DFT results

O vacancy with added N near the amorphous Al2O3/amorphous In3GaZn2O8 interface, a-In3GaZn2O8 side of interface 2, d = 0.6 Å; HISS (remark: one site in one model; shallow levels aren't counted; includes a wider rearrangement of the stack); thermodynamically stable charge state with EF at the valence band maximum of amorphous In3GaZn2O8 3 e; stable charge state with the Fermi level at the conduction band minimum of a-In3GaZn2O8 -1 e
W_In + H near the interface of amorphous HfO2 on amorphous In3GaZn2O8, a-In3GaZn2O8 side of interface 1, d = 6.6 Å; TASK (remark: one site in one model; shallow levels aren't counted); thermodynamically stable charge state with EF at the valence band maximum of amorphous In3GaZn2O8 4 e; stable charge state with the Fermi level at the conduction band minimum of a-In3GaZn2O8 3 e